Simulation summary

According to HSE06 on r²SCAN geometries, an O atom (bonded to 1 Ga and 2 Zn; 3.51 Å from the defect) at interstitial H (charge +1; as a hydroxyl; nearest metals Ga at 2.4 Å, Zn at 2.5 Å, Zn at 2.6 Å, Zn at 3.1 Å and Ga at 3.2 Å) in non-crystalline In–Ga–Zn oxide with [In]:[Ga]:[Zn] = 5:1:3 (remark: such values missed their lab check; a learned potential made the glass; includes a lasting rearrangement of the glass) has a NQCC C_Q for ¹⁷O of 3.47 MHz.